At the r2SCAN shifted to the HSE06 gap level, monoclinic germanium dioxide shows a refractive index n along [010] at λ = 589 nm of 1.94, a n(589 nm) at 23° from c of 1.95 and a principal refractive index at 589 nm (11° from a) of 1.99. In experiments on GeO2 (α-quartz type, P3121), the refractive index is 1.695 (in the basal plane). At the r2SCAN level, Pt7Ag in Fm-3m, no. 225 shows an average Bader charge of Pt of -0.05 e and an average Bader charge of Ag of 0.35 e. According to HSE06, CuTeSeCl in P21/c, no. 14 has a calculated direct band gap of 1.88 eV, a calculated band gap with SOC of 1.70 eV and a calculated SOC-corrected minimum direct gap of 1.85 eV. At the r2SCAN level, TiRuAl in Cmcm shows a mean imaginary part of the interband dielectric function from 800 to 2500 nm of 24. According to r2SCAN, VRu6Ga5 in Immm, no. 71 has a free-carrier plasma energy without interband screening of 3.98 eV, a minimum Drude plasma frequency over polarization directions of 3.14 eV, an energy of the lowest plasmon mode of 19.69 eV, an opaque-surface solar absorptance α_sol of 43 %, a luminous transmittance of a 10 nm thick film of 21 % and a width of the hyperbolic region of 0.00 eV. At the r2SCAN+U level, CoInGaO4 in Imma, no. 74 shows a calculated direct band gap of 1.61 eV. At the r2SCAN level, Ta11Ru in Immm, no. 71 (remark: metallic, and in good metals electrons carry most of the heat) shows a Pugh ratio (K/G) of 3.01, a P-wave velocity VP of 4.32 km/s, a transverse wave speed cT of 2.08 km/s, a Debye-averaged speed of sound of 2.33 km/s, a Debye temperature (ΘD) of 267 K and a κph,min of 0.70 W m⁻¹ K⁻¹. At the r2SCAN+rVV10 level, RbAgZrSe2S in P21/m, no. 11 shows a magnitude of the S quadrupole coupling constant of 3.20 MHz and a highest NQR transition frequency for S of 1.67 MHz. At the r2SCAN level, PtCu5Al6 in Immm shows an interband contribution to ε2 at 3 eV of 14 and an interband contribution to ε2 at 5 eV of 5.6. According to r2SCAN, Ru2InSn in P4/mmm, no. 123 has a mean Ru Bader volume of 17.7 Å³, a mean In Bader volume of 15.0 Å³ and a mean Sn Bader volume of 15.0 Å³. At the r2SCAN level, TiMo15 in Cmmm, no. 65 shows an average Bader charge of Ti of 1.22 e and an average Bader charge of Mo of -0.08 e. At the r2SCAN+rVV10 level, CsTe4 in P21/c, no. 14 shows a bandgap pressure coefficient αP of -108 meV/GPa, a calculated volume deformation potential of the band gap aV of 1.90 eV, a calculated aV (lowest direct gap) of 1.90 eV and a bulk modulus of 17.6 GPa. At the r2SCAN level, Hf8C5 in R-3m shows a plasma frequency ωp of 2.34 eV, a Fermi-surface rms average of vF of 3.30 ×10⁵ m/s, a figure of merit ρ0λ of 32.3 ×10⁻¹⁶ Ω m², a lowest plasma frequency ωp of 2.33 eV, an ωp,max of 2.37 eV and a ρ × λ (best axis) of 32.2 ×10⁻¹⁶ Ω m². According to r2SCAN, IrInGa in Pnma, no. 62 has a N(EF) of 0.28 per eV per atom. At the r2SCAN level, YMg4Pd2 in P42/mnm shows a Vzz(Y) of 8.99 ×10²¹ V/m², an EFG asymmetry parameter η at the Y site of 0.08, a Vzz(Mg) of -1.23 ×10²¹ V/m², an EFG asymmetry parameter η at the Mg site of 0.47, a magnitude of the Mg quadrupole coupling constant of 5.94 MHz and a highest NQR transition frequency for Mg of 1.71 MHz. According to HSE06, Na2Rh2GeO6 in C2/m, no. 12 has a calculated energy gap of 3.8 eV. According to r2SCAN, Sr3AuZn in Pmmn, no. 59 has a free-carrier plasma energy without interband screening of 3.02 eV, a minimum Drude plasma frequency over polarization directions of 2.69 eV, an energy of the lowest plasmon mode of 8.10 eV, a Q_LSP (−ε′/ε″) at 633 nm of 1.4, an opaque-surface solar absorptance α_sol of 33 % and a luminous transmittance of a 10 nm thick film of 59 %. At the r2SCAN+rVV10 level, C4H12O3P2 in C2/c, no. 15 shows a hole effective mass at 18° from [101] of 4.1 m0 and a hole effective mass at 7° from [10−1] of 18 m0. At the HSE06 level, V2CoRhGe2 in Pm, no. 6 shows a calculated direct band gap of 1.31 eV and a calculated band gap with SOC of 1.29 eV. According to r2SCAN, La8Co4In in C2/m, no. 12 has a bulk modulus B of 39 GPa. At the r2SCAN level, CaLa4Al2 in R-3m, no. 166 shows a mean Ca Bader volume of 16.6 Å³, a mean La Bader volume of 31.6 Å³ and a mean Al Bader volume of 39.7 Å³. At the r2SCAN level, Sr2RhSn8 in P4/mmm, no. 123 shows a density of states at the Fermi energy including spin-orbit interaction of 0.25 per eV per atom. At the r2SCAN level, Ta2NbW in P4/mmm, no. 123 shows a free-carrier plasma energy without interband screening of 7.99 eV, a minimum Drude plasma frequency over polarization directions of 7.54 eV, an energy of the lowest plasmon mode of 23.04 eV, a Q_LSP (−ε′/ε″) at 633 nm of 0.16, an opaque-surface solar absorptance α_sol of 34 % and a luminous transmittance of a 10 nm thick film of 27 %. According to r2SCAN+U+rVV10 shifted to the HSE06 gap, KPbCrCl6 in P312, no. 149 has a refractive index at 589 nm (E ⊥ c) of 1.91 and a n (E ∥ c, λ = 589 nm) of 1.83.